CuNiScY [F-43m, No. 216] was studied in DFT-r2SCAN, where its DOS(E_F) equals 0.72 per eV per atom.
Within DFT-r2SCAN, PdMgSc2 [P4/mmm, No. 123] is found to have a DOS(E_F) of 0.59 per eV per atom.